When an ultrathin sheet of Sn3S4Se2 (R3) (N = 2 layers) is calculated with HISS, the calculated smallest direct gap is 2.467 eV and the hole mass (harmonic mean over directions) is 0.497 m_e.
We ran PBEsol+DMFT on a neutral Ga vacancy (site 3 of 3) in HfFe6Ga6 (Immm) (26-atom cell) and found that its largest lasting moment of a d shell in the paramagnet is 1.756 μB and its largest instantaneous moment of a d shell is 2.314 μB.
We ran DFT-LDA on cadmium replacing copper in Rb2Cu2TiS4 (P42/mcm) (1 out of 8) (remark: doubtful: it includes the strain energy of another functional's geometry) and found that its substitution energy is 1.3 eV.
We ran PBEsol+DMFT on titanium replacing tantalum (site 3 of 3) in Ta3WO6 (R3) (1 out of 12) and found that its largest lasting moment of a d shell in the paramagnet is 0.333 μB and its largest instantaneous moment of a d shell is 1.328 μB.
When tellurium replacing sulfur in a sheet of InGeS3 (Te doping level: 16.7%) is calculated with WC (remark: doubtful), the ionization potential is 6.0 eV.
We ran DFT (r2SCAN) on the (100) surface of ScAuAg (P4/nmm) (8.8 Å thin film) and found that its work function is 3.8 eV.
We ran hybrid DFT (HSE06) on a (001)-oriented film of silver iron oxide (~10 Å thick, indexed on the ordered crystal's axes, outermost Ag replaced by Na) (remark: doubtful: the run may have ended in a false, metastable or unconverged electronic or spin state) and found that its electron affinity is 2.3 eV.
When the neutral zinc self-interstitial in YCo2Zn (R3m) (32-atom cell, μ_i = μ_i(pure element)) is calculated with DFT (PBEsol), the formation energy is 0.3 eV.